Crystal, Case, Method, Remark, "Surface energy per unit area (mean of both faces, relative to the crystal and free HCl at 0 K) [J/m²]", E_rel w.r.t. monoclinic P21/c bulk and HCl(g) at 0 K [meV per cation], ΔE_bulk of the parent phase relative to the m-phase (P21/c) [meV per cation], Adsorption energy per HCl relative to the bare film (negative if favorable) [eV]
unsupported (001) nanosheet comprising 6 cationic layers of t-HfO2 (P42/nmc), "2 adsorbed HCl per face per 25 Å² surface unit cell, indices based on a 3.6 × 3.6 × 5.2 Å unit cell", one-shot HSE06 on r2SCAN+rVV10 orbitals and geometries, not checked against measurements, -0.05, 141.3, 155.5, -1.100